DFT results

LDA gives neutral interstitial H in Ag$_{2}$CuSnTe$_{4}$ (I$\bar{4}$2m, #121) (32-atom cell, from the pure elements) (remark: doubtful: it includes the strain energy of another functional's geometry) a ΔE$_{f}$ of 0.16 eV.
rev-vdW-DF2 predicts that the neutral Au self-interstitial in Ba$_{2}$Au$_{3}$Zn$_{4}$Ge (P$\bar{4}$m2, #115) (30-atom cell, from the pure elements) (remark: doubtful: it includes the strain energy of another functional's geometry) has a ΔE$_{f}$ of 1.27 eV.
MACE-MPA-0 (machine-learned potential) predicts that a neutral Ag vacancy (site 3 of 4) in Ag3Al (P4/mmm) (32-atom cell, Al-rich) has a ΔE$_{f}$ of 0.57 eV.
MACE-MPA-0 (machine-learned potential) predicts that neutral antisite Au on the In sublattice (site 1 of 5) in Au$_{3}$In$_{5}$Sn (P3m1, #156) (36-atom cell, from the pure elements) has a ΔE$_{f}$ of 0.24 eV.
r²SCAN gives neutral antisite Pt on the Pd sublattice in Pt$_{3}$Pd$_{3}$GeSi$_{2}$ (P3, #143) (27-atom cell, from the pure elements) a ΔE$_{f}$ of 0.26 eV.
GGA-PBEsol gives neutral antisite Al on the Cu sublattice (next to 8 Al and 3 Cu) in Ni$_{2}$Cu$_{4}$Al$_{9}$ (P$\bar{3}$m1, #164) (45-atom cell, from the pure elements) a ΔE$_{f}$ of 2.04 eV.
PET-OMAD-S (machine-learned potential) predicts that a neutral Al interstitial in Ti2Al5 (I4/mmm) (35-atom cell, Ti-rich) has a ΔE$_{f}$ of 3.09 eV.
HSE predicts that a neutral Cu vacancy (4-fold site) in La2Cu3Ga4Ge (P-4m2) (40-atom cell, from the pure elements) (remark: doubtful: it includes the strain energy of another functional's geometry) has a ΔE$_{f}$ of 0.74 eV.
r2SCAN+SOC gives a neutral Hf vacancy defect in ScHfPt$_{4}$In$_{2}$ (P$\bar{6}$m2, #187) (32-atom cell, from the pure elements) (remark: doubtful: it includes the strain energy of another functional's geometry) a ΔE$_{f}$ of 4.00 eV.
LDA gives a neutral Ca vacancy (next to 6 Ca, 2 Sn and 6 Zn) in Ca6Zn5Sn (Immm) (24-atom cell, from the pure elements) (remark: doubtful: it includes the strain energy of another functional's geometry) a ΔE$_{f}$ of 1.93 eV.
r2SCAN+SOC predicts that a neutral Sb vacancy (5-fold site) in Sr2MgPd4Sb3 (P-4m2) (30-atom cell, from the pure elements) (remark: doubtful: it includes the strain energy of another functional's geometry) has a ΔE$_{f}$ of 2.81 eV.
r²SCAN predicts that a neutral Pd vacancy defect (site 2 of 3) in Ca$_{2}$Pd$_{4}$Ga$_{3}$Sb (P$\bar{4}$m2, #115) (30-atom cell, from the pure elements) has a ΔE$_{f}$ of 1.35 eV.
AM05 predicts that a neutral Sc-on-Li antisite in LiSc2NbN4 (Fmm2) (32-atom cell, from the pure elements) (remark: doubtful: it includes the strain energy of another functional's geometry) has a ΔE$_{f}$ of -2.97 eV.
SG4 gives a neutral Rh vacancy defect (site 3 of 3) in Rh$_{5}$PtAl$_{6}$ (Cmmm, #65) (36-atom cell, from the pure elements) (remark: doubtful: it includes the strain energy of another functional's geometry) a ΔE$_{f}$ of 2.07 eV.
HSE gives a neutral Zr vacancy in HfZrC (P3m1) (27-atom cell, from the pure elements) (remark: doubtful: it includes the strain energy of another functional's geometry) a ΔE$_{f}$ of 4.93 eV.
GGA-PBEsol gives neutral antisite Pt on the Ge sublattice (5-fold site) in GdPt$_{2}$Ge$_{2}$ (P4/nmm, #129) (30-atom cell, from the pure elements) a ΔE$_{f}$ of 1.37 eV.
LDA predicts that neutral antisite Si on the Co sublattice in HfCoSi (P4/nmm, #129) (24-atom cell, from the pure elements) (remark: doubtful: it includes the strain energy of another functional's geometry) has a ΔE$_{f}$ of 0.64 eV.
BEEF-vdW predicts that a neutral Mg-on-Rh antisite in MgRh2PdB (P4/mmm) (30-atom cell, from the pure elements) (remark: doubtful: it includes the strain energy of another functional's geometry) has a ΔE$_{f}$ of -0.30 eV.
r²SCAN gives a neutral Se vacancy (next to 3 Cd and 1 Mg) in Mg2Cd2Se3Te (Cm) (32-atom cell, from the pure elements) a ΔE$_{f}$ of 3.32 eV.
r²SCAN gives a neutral Sr vacancy defect in SrZn$_{4}$Ge$_{3}$ (P4/mmm, #123) (32-atom cell, from the pure elements) a ΔE$_{f}$ of 2.85 eV.
GGA-PBEsol predicts that a neutral Hf vacancy in Hf2CSi (P63/mmc) (32-atom cell, from the pure elements) (remark: doubtful) has a ΔE$_{f}$ of 5.26 eV.
r²SCAN gives neutral antisite Br on the Ca sublattice in KCaBr$_{3}$ (potassium calcium bromide) (R$\bar{3}$, #148) (30-atom cell, from the pure elements) a ΔE$_{f}$ of 8.79 eV.
MACE-MPA-0 (machine-learned potential) predicts that a neutral Ti-on-Sb antisite in TiCu2Sb (P4/mmm) (32-atom cell, from the pure elements) has a ΔE$_{f}$ of 0.72 eV.
r²SCAN gives neutral antisite Rh on the Ti sublattice in TiRhCu$_{2}$ (P4/mmm, #123) (32-atom cell, from the pure elements) a ΔE$_{f}$ of 1.01 eV.